Simulation summary

| crystal | symmetry | system | functional | remark | result | lab value |
|---|---|---|---|---|---|---|
| WZ AlAs | - | on the lattice of GaAs | PET-OMat-S (machine-learned potential) | - | Voigt–Reuss–Hill shear modulus 40.99 GPa; VRH Young's modulus 101.7 GPa; stiffness matrix element C11 125.8 GPa; stiffness matrix element C12 42.82 GPa; stiffness matrix element C13 28.43 GPa; stiffness matrix element C33 137.9 GPa | unstrained AlAs (F-43m): shear modulus = 44 GPa, Young's modulus = 116 GPa |
| tetragonal O2 Se1 Sr1 Zr1 | P4/mmm | - | GGA-PBEsol | - | Voigt–Reuss–Hill shear modulus 61.89 GPa; VRH Young's modulus 156.1 GPa; stiffness matrix element C11 285.9 GPa; stiffness matrix element C12 98.53 GPa; stiffness matrix element C13 27.21 GPa | - |
| orthorhombic ordered HfTa₀.₅Nb₀.₅C₂ | Imm2 | - | PET-OMAD-S (machine-learned potential) | - | Voigt–Reuss–Hill shear modulus 163.6 GPa; VRH Young's modulus 405.6 GPa; highest Gamma-point phonon wavenumber of the calculated cell 659.4 cm⁻¹; ΔE vs. P4/mmm order 0.578 meV/atom | - |
| Rb2SrBaBr6 | P21/c | - | SevenNet-0 (machine-learned potential) | - | Voigt–Reuss–Hill shear modulus 5.19 GPa; VRH Young's modulus 13.80 GPa | - |
| tetragonal Co-Pt-Ni compound CoPtNi₆ | P4/mmm | - | EAM (force field) | - | Voigt–Reuss–Hill shear modulus 74.81 GPa; VRH Young's modulus 198.9 GPa; stiffness matrix element C11 252.8 GPa; stiffness matrix element C12 167.8 GPa; stiffness matrix element C13 166.8 GPa; stiffness matrix element C33 242.4 GPa | - |
| CuAu-ordered Ga2PAs | P-4m2 | - | LDA | - | Voigt–Reuss–Hill shear modulus 49.60 GPa; VRH Young's modulus 123.1 GPa; stiffness matrix element C11 154.2 GPa; stiffness matrix element C12 28.01 GPa; stiffness matrix element C13 55.97 GPa | - |
| tetragonal Ba₂ZrNbO₆ (barium zirconium niobium oxide) | P4/mmm | - | MACE-MPA-0 (machine-learned potential) | - | Voigt–Reuss–Hill shear modulus 76.98 GPa; VRH Young's modulus 197.5 GPa; stiffness matrix element C11 284.7 GPa; stiffness matrix element C12 84.87 GPa; stiffness matrix element C13 86.00 GPa; stiffness matrix element C33 279.1 GPa | - |
| tetragonal ordered InP₀.₅Sb₀.₅ | P4̄m2 | - | GGA-PBE | doubtful | Voigt–Reuss–Hill shear modulus 22.16 GPa; VRH Young's modulus 57.26 GPa; stiffness matrix element C11 77.14 GPa; stiffness matrix element C12 25.47 GPa; stiffness matrix element C13 34.82 GPa; stiffness matrix element C33 68.34 GPa | - |
| CsYNi4As4 | C2/m | - | MACE-MPA-0 (machine-learned potential) | - | Voigt–Reuss–Hill shear modulus 21.86 GPa; VRH Young's modulus 56.24 GPa; Hill-averaged Poisson ratio 0.286; longitudinal sound velocity v_l (polycrystalline) 3.499 km s⁻¹; transverse acoustic velocity v_T in polycrystalline form 1.915 km s⁻¹; θ_D^el 230.2 K | - |
| monoclinic C4 Nb1 Ta2 Ti1 V2 | Pm | - | MACE-MPA-0 (machine-learned potential) | - | Voigt–Reuss–Hill shear modulus 110.0 GPa; VRH Young's modulus 288.3 GPa; Hill-averaged Poisson ratio 0.310; longitudinal sound velocity v_l (polycrystalline) 6.625 km s⁻¹; transverse acoustic velocity v_T in polycrystalline form 3.474 km s⁻¹; θ_D^el 506.8 K | - |
| rhombohedral C7 Pb1 Si6 | R3m | - | MACE-MPA-0 (machine-learned potential) | - | Voigt–Reuss–Hill shear modulus 121.1 GPa; VRH Young's modulus 303.2 GPa; stiffness matrix element C11 388.1 GPa; stiffness matrix element C12 119.9 GPa; stiffness matrix element C13 99.22 GPa; stiffness matrix element C33 419.2 GPa | - |
| SnSiO4 | P2 | - | SevenNet-0 (machine-learned potential) | - | Voigt–Reuss–Hill shear modulus 15.64 GPa; VRH Young's modulus 37.98 GPa; Hill-averaged Poisson ratio 0.214; longitudinal sound velocity v_l (polycrystalline) 3.432 km s⁻¹; transverse acoustic velocity v_T in polycrystalline form 2.070 km s⁻¹; θ_D^el 270.5 K | - |
| Ba2VSbO6 | P4/mmm | - | MACE-MPA-0 (machine-learned potential) | - | Voigt–Reuss–Hill shear modulus 72.50 GPa; VRH Young's modulus 183.2 GPa; stiffness matrix element C11 226.4 GPa; stiffness matrix element C12 90.95 GPa; stiffness matrix element C13 88.93 GPa; stiffness matrix element C33 178.9 GPa | - |
| Cu2TaNbS6 | Pmc21 | - | PET-OMAD-S (machine-learned potential) | - | Voigt–Reuss–Hill shear modulus 24.58 GPa; VRH Young's modulus 63.11 GPa | - |
| zinc-blende Si₀.₅Ge₀.₅ | - | - | RPBE | - | Voigt–Reuss–Hill shear modulus 57.37 GPa; VRH Young's modulus 136.1 GPa; stiffness matrix element C44 69.68 GPa | - |
| cubic Lu-Dy-Fe compound LuDyFe₄ | F4̄3m | - | MACE-MPA-0 (machine-learned potential) | - | Voigt–Reuss–Hill shear modulus 40.83 GPa; VRH Young's modulus 108.2 GPa; stiffness matrix element C11 157.2 GPa; stiffness matrix element C12 75.79 GPa; stiffness matrix element C44 40.92 GPa; Hill-averaged Poisson ratio 0.325 | - |
| monoclinic Ti₄Cr₃N₇ (titanium chromium nitride) | C2/m | - | SevenNet-l3i5 (machine-learned potential) | - | Voigt–Reuss–Hill shear modulus 84.80 GPa; VRH Young's modulus 225.9 GPa; Hill-averaged Poisson ratio 0.332; longitudinal sound velocity v_l (polycrystalline) 7.723 km s⁻¹; transverse acoustic velocity v_T in polycrystalline form 3.876 km s⁻¹; θ_D^el 614.1 K | - |
| Ta2Co3Ag | R-3m | - | MACE-MPA-0 (machine-learned potential) | - | Voigt–Reuss–Hill shear modulus 70.30 GPa; VRH Young's modulus 189.4 GPa; stiffness matrix element C11 340.6 GPa; stiffness matrix element C12 170.9 GPa; stiffness matrix element C13 147.4 GPa; stiffness matrix element C33 267.4 GPa | - |
| trigonal S | P3₂21 | - | GGA-PBE | - | Voigt–Reuss–Hill shear modulus 3.70 GPa; VRH Young's modulus 9.27 GPa; stiffness matrix element C11 1.72 GPa; stiffness matrix element C12 0.61 GPa; stiffness matrix element C13 1.03 GPa | S (Fddd): Young's modulus = 19.5 GPa; S (orthorhombic, Fddd): shear modulus = 5.3 GPa (single crystal, 298 K, isotropic aggregate value) |
| orthorhombic ordered Mg₀.₇₅Zn₀.₂₅O | Cmmm | - | rigid-ion Morse (force field) | - | Voigt–Reuss–Hill shear modulus 103.6 GPa; VRH Young's modulus 259.1 GPa; energy relative to the P4/mmm phase -0.55 meV/atom; Hill-averaged Poisson ratio 0.251; longitudinal sound velocity v_l (polycrystalline) 8.352 km s⁻¹; transverse acoustic velocity v_T in polycrystalline form 4.817 km s⁻¹ | - |
| tetragonal Y₂Sc₄InN₇ (yttrium scandium indium nitride) | I4mm | - | MACE-MPA-0+D3(BJ) (machine-learned potential) | - | Voigt–Reuss–Hill shear modulus 137.6 GPa; VRH Young's modulus 330.6 GPa; stiffness matrix element C11 380.2 GPa; stiffness matrix element C12 79.51 GPa; stiffness matrix element C13 99.09 GPa; stiffness matrix element C33 344.1 GPa | - |
| hexagonal ordered Si₀.₅Sn₀.₅ | P6₃mc | - | GGA-PBE | - | Voigt–Reuss–Hill shear modulus 37.28 GPa; VRH Young's modulus 91.02 GPa; Hill-averaged Poisson ratio 0.221; Vickers hardness (empirical model) 5.629 GPa; longitudinal sound velocity v_l (polycrystalline) 4.904 km s⁻¹ | - |
| cubic Au-Li-Zn compound AuLiZn₂ | Fm3̄m | - | PET-OMAD-S (machine-learned potential) | - | Voigt–Reuss–Hill shear modulus 21.58 GPa; VRH Young's modulus 59.94 GPa; stiffness matrix element C11 92.60 GPa; stiffness matrix element C12 88.72 GPa; stiffness matrix element C44 62.91 GPa; Hill-averaged Poisson ratio 0.389 | - |
| tetragonal HfZr₂Nb₂N₅ (hafnium zirconium niobium nitride) | I4mm | - | SevenNet-l3i5 (machine-learned potential) | - | Voigt–Reuss–Hill shear modulus 101.5 GPa; VRH Young's modulus 270.3 GPa; stiffness matrix element C11 407.1 GPa; stiffness matrix element C12 255.6 GPa; stiffness matrix element C13 159.2 GPa; stiffness matrix element C33 443.1 GPa | - |
| orthorhombic Ta₂AlGe (tantalum aluminum germanide) | Immm | - | PET-OMAD-S (machine-learned potential) | - | Voigt–Reuss–Hill shear modulus 62.28 GPa; VRH Young's modulus 164.9 GPa; Hill-averaged Poisson ratio 0.324; longitudinal sound velocity v_l (polycrystalline) 4.527 km s⁻¹; transverse acoustic velocity v_T in polycrystalline form 2.310 km s⁻¹; θ_D^el 303.2 K | - |
| rhombohedral ordered AlP₀.₅As₀.₅ | R3m | - | PET-OMAD-S (machine-learned potential) | - | Voigt–Reuss–Hill shear modulus 38.70 GPa; VRH Young's modulus 99.20 GPa; stiffness matrix element C11 136.1 GPa; stiffness matrix element C12 50.92 GPa; stiffness matrix element C13 41.27 GPa; stiffness matrix element C33 142.4 GPa | - |
| tetragonal ordered Al₀.₅Ga₀.₅N | P4/mmm | on the lattice of ScGaN2 | PET-OMat-S (machine-learned potential) | - | Voigt–Reuss–Hill shear modulus 73.10 GPa; VRH Young's modulus 174.3 GPa; stiffness matrix element C11 298.9 GPa; stiffness matrix element C12 -95.82 GPa; stiffness matrix element C13 86.08 GPa; stiffness matrix element C33 101.8 GPa | - |
| orthorhombic Mn-Pt-Pd compound Mn₂PtPd | Pmmm | - | MACE-MPA-0 (machine-learned potential) | not the ground state | Voigt–Reuss–Hill shear modulus 50.64 GPa; VRH Young's modulus 138.0 GPa; Hill-averaged Poisson ratio 0.363; longitudinal sound velocity v_l (polycrystalline) 4.567 km s⁻¹; transverse acoustic velocity v_T in polycrystalline form 2.119 km s⁻¹; θ_D^el 287.2 K | - |
| BC8 Si | - | - | GGA-PBE | doubtful | Voigt–Reuss–Hill shear modulus 62.38 GPa; VRH Young's modulus 149.9 GPa; stiffness matrix element C11 170.2 GPa; stiffness matrix element C12 40.49 GPa; stiffness matrix element C44 60.77 GPa; Hill-averaged Poisson ratio 0.202 | Si (Fd-3m): shear modulus = 66.6 GPa (isotropic aggregate from single-crystal elastic data); Si (amorphous): Poisson's ratio = 0.22 (298 K); Si (phase not stated): Young's modulus = 165 GPa (melt-infiltrated phase in SiC/SiC composite matrix, nanoindentation) |
| simple cubic Sb | - | - | PET-MAD-S 1.6 (machine-learned potential) | - | Voigt–Reuss–Hill shear modulus 25.93 GPa; VRH Young's modulus 66.85 GPa; stiffness matrix element C11 128.4 GPa; stiffness matrix element C12 15.02 GPa; stiffness matrix element C44 14.42 GPa | Sb (R-3m): Young's modulus = 77.9 GPa (as-cast); Sb (trigonal, R-3m): shear modulus = 20 GPa |
| ZnAl7 | P4/mmm | - | PET-OMAD-S (machine-learned potential) | - | Voigt–Reuss–Hill shear modulus 33.58 GPa; VRH Young's modulus 87.80 GPa; stiffness matrix element C11 123.2 GPa; stiffness matrix element C12 48.71 GPa; stiffness matrix element C13 56.28 GPa; stiffness matrix element C33 114.8 GPa | - |
| tetragonal O4 Si1 Ti1 | P4̄2₁m | - | MACE-MPA-0 (machine-learned potential) | - | Voigt–Reuss–Hill shear modulus 151.8 GPa; VRH Young's modulus 378.4 GPa; stiffness matrix element C11 341.8 GPa; stiffness matrix element C12 177.2 GPa; stiffness matrix element C13 170.0 GPa; stiffness matrix element C33 577.4 GPa | - |